monoclinic Ti4SnBi [#12] / DFT-r2SCAN / mean Bader charge (Ti) 0.62 e / mean Bader charge (Sn) -1.27 e / mean Bader charge (Bi) -1.20 e